Computed values

At the PBE0-D3(BJ)//ωB97X-D3(BJ) level, the gas-phase ion-pair formation e⁻ + InO2 → InO⁺ (as loosely held pieces) + O⁻ + e⁻ (remark: not checked against measurements) shows a 0 K thermochemical limit for the reaction of 9.83 eV.